Ca2Au2Pb in P4/mbm was studied in PET-OMAD-S (machine-learned potential), where its energy of formation equals -0.69 eV/atom.
Within PBE+D3(BJ), a nanosheet of Nb5 S8 in #12 (1 layer) is found to have an energy of formation of -1.20 eV/atom.
Within DFT-PBEsol, Ga1 In1 S3 in #155 is found to have an energy of formation of -0.58 eV/atom.
Within DFT-PBE, C2 Hf1 Si1 in #156 is found to have an energy of formation of -0.11 eV/atom.